DFT results

Mo1 Se1 Te3 W1 in P3m1, -2.4% (0001) biaxial strain / rev-vdW-DF2 / lattice parameter a: 3.394 Å / lattice parameter c: 13.97 Å / density ρ: 8.834 g/cm³ / average nearest-neighbor distance: 2.661 Å / shortest Te nearest-neighbour distance: 2.715 Å / longest Te–neighbour distance in the first coordination sphere: 2.718 Å
Nb3 Ru4 Ti1 in Cmmm, -2% strain applied along the [100] axis / DFT (PBE) / lattice parameter a: 6.546 Å / b lattice parameter: 12.26 Å / lattice parameter c: 3.091 Å / density ρ: 9.784 g/cm³ / average nearest-neighbor distance: 2.679 Å / shortest Nb nearest-neighbour distance: 2.737 Å
Mo1 Ru1 in R-3m / DFT (PBE) / lattice parameter a: 2.758 Å / lattice parameter c: 13.51 Å / density ρ: 11.03 g/cm³ / average nearest-neighbor distance: 2.758 Å
Zr2Fe3Ga in P63/mmc / DFT (PBEsol) / lattice parameter a: 4.950 Å / lattice parameter c: 8.055 Å / density ρ: 8.153 g/cm³ / average nearest-neighbor distance: 2.570 Å / shortest Fe nearest-neighbour distance: 2.383 Å / longest Fe–neighbour distance in the first coordination sphere: 2.894 Å